DFT results

BAs (boron monoarsenide) (space group F-43m), under uniaxial tension along [211], all other stress components relaxed | r²SCAN | relative change in volume ΔV/V0 under 15% tensile strain: 12.4 % | relative change in volume ΔV/V0 under 16.2% tensile strain: 13.6 % | relative change in volume ΔV/V0 under 17.5% tensile strain: 14.7 % | relative change in volume ΔV/V0 under 18.1% tensile strain: 15.3 % | relative change in volume ΔV/V0 under 18.8% tensile strain: 15.9 % | relative change in volume ΔV/V0 under 20% tensile strain: 17.2 %